Calculated properties

IrCo₃Si₂ (Pmc2₁), neutral Si-on-Co antisite (next to 4 Co, 4 Ir and 5 Si), 24-atom supercell, elemental reference states
functional: SOGGA
remark: doubtful: it includes the strain energy of another functional's geometry
energy of formation: 0.1 eV

Sn₄S₃Se₄Te (Pm), neutral vacant Sn site (next to 4 S and 2 Se), 24-atom supercell, elemental reference states
functional: LDA
remark: doubtful: it includes the strain energy of another functional's geometry
energy of formation: 3.9 eV